When Pb2Zn3S2Se3 (R3m) is calculated with LDA, the reciprocal of the direction-averaged inverse hole effective mass is 0.521 m_e.
When CsRb3Au2Bi2 (Pm) is calculated with r2SCAN (remark: doubtful), the reciprocal of the direction-averaged inverse hole effective mass is 1.522 m_e.
We ran PBEsol+U on Pb2HfSnO6 (Imm2) and found that its reciprocal of the direction-averaged inverse hole effective mass is 1.602 m_e.
We ran rev-vdW-DF2 on MoSeTe (No. 160) and found that its reciprocal of the direction-averaged inverse hole effective mass is 1.147 m_e, its VRH shear modulus G is 30.67 GPa, its E_VRH is 74.65 GPa, its elastic stiffness c11 is 149.1 GPa and its elastic stiffness c12 is 36.54 GPa.
We ran r²SCAN+D3(BJ)-ATM on Na2Li2TiO4 (No. 12) (remark: doubtful) and found that its reciprocal of the direction-averaged inverse hole effective mass is 1.327 m_e.
When BaAl2Po4 (I422) is calculated with PBEsol, the reciprocal of the direction-averaged inverse hole effective mass is 0.196 m_e.
When CsRbLi2Br3Cl (Amm2) is calculated with rSCAN (remark: doubtful), the reciprocal of the direction-averaged inverse hole effective mass is 1.890 m_e.
When VIrSi (F-43m) is calculated with mBEEF (remark: doubtful), the reciprocal of the direction-averaged inverse hole effective mass is 0.836 m_e.
We ran WC on Cs2NaAuO (No. 123) (remark: doubtful) and found that its reciprocal of the direction-averaged inverse hole effective mass is 1.308 m_e.
We ran r2SCAN on Na2ZnSiTe4 (No. 82) and found that its reciprocal of the direction-averaged inverse hole effective mass is 0.456 m_e.
When H2Sn2SOI2 (No. 8) is calculated with r²SCAN+rVV10, the reciprocal of the direction-averaged inverse hole effective mass is 0.962 m_e.
When Cs2Ag2SeTe (No. 187) is calculated with r2SCAN, the reciprocal of the direction-averaged inverse hole effective mass is 0.200 m_e.